| crystal | symmetry | case | theory | remark | result |
|---|---|---|---|---|---|
| RbSnAs | R3m | - | HSE | - | lowest optical phonon at the zone centre (negative if imaginary) 58.58 cm⁻¹ |
| Ag3VSSe3 | R3m | - | GGA-PBEsol | - | lowest optical phonon at the zone centre (negative if imaginary) 38.98 cm⁻¹ |
| KNa2N9 | C2/m | - | RPA@r2SCAN | doubtful: it includes the strain energy of another functional's geometry | energy of mixing from KN3 and NaN3 in the R-3m structure 17.31 meV/atom |
| Mg2PbGePAs3 | P1 | on the lattice of Mg2SnPbPAs3 | GGA-PBEsol | - | lowest optical phonon at the zone centre (negative if imaginary) 60.11 cm⁻¹ |